crystal; functional; ω_log [meV]; α²F(ω)/ω-weighted RMS phonon energy [meV]; Eliashberg function moment 2∫ω α²F(ω) dω [meV²]; λ-weighted median phonon energy [meV]; highest phonon energy ħω_max [meV]
face-centered cubic Li; DFT (r2SCAN); 19; 25; 220; 21; 43